Ce2Mg2Al6C7 (R-3m) | r2SCAN | atomic volume 12.7 Å³/atom
LaLuIr₄P₄ (P4/mmm) | r2SCAN | calculated density 12.09 g/cm3 | atomisation energy per atom 5.98 eV per atom | N(EF) 0.45 per eV per atom
Sr2Cd3I10 (C2/m) | HSE06+D3 | calculated smallest direct gap 2.83 eV | calculated density 5.54 g/cm3 | energy relative to competing phases 25 meV per atom
TaOsGe (Ima2) | r2SCAN | calculated density 15.89 g/cm3 | atomisation energy per atom 6.89 eV per atom | N(EF) 0.45 per eV per atom
Ag₂Ga₃Cl₁₃ (Cm) | r2SCAN+D4 | largest site-resolved magnetic moment 0.38 μB | magnetization 0.00 T | min(E_non-FM) − EFM -1 meV per magnetic atom
MgCrF6 (R-3) | r2SCAN+U | calculated density 3.29 g/cm3 | energy relative to competing phases -41 meV per atom
brucite-type Fe(OH)₂ | r2SCAN+rVV10 | ΔEf -1.14 eV per atom; vs experiment: formation enthalpy -569 kJ/mol, or -1.179 eV/atom (298.15 K, precipitated)
AgAuTe (Pc) | r2SCAN+rVV10 | calculated density 9.76 g/cm3 | atomisation energy per atom 3.23 eV per atom